Computed values

[r²SCAN] In₅Ga₃ (Fmmm): heat of formation = 0.09 eV per atom